With PET-OMat-S (machine-learned potential), we obtain for ordered Hg₀.₅Zn₀.₅Te (space group P4̄m2, no. 115) (under uniaxial strain of -4.5% in the [001] direction) (remark: without LO-TO splitting) a highest optical phonon frequency at Γ of 159 cm-1.